According to PBEsol + Kubo-Greenwood, N randomly substituted for Cu in CuAl (#12) (12% of Cu sites, equivalent to 6.0 per 100 total lattice sites, no thermal vibrations, isotropic average) (remark: the lattice partly rebuilt itself on relaxing) has a ρ_res of 96.5 micro-ohm cm and a ρ_res/c (c = defect concentration) of 16 μΩ cm per % of sites.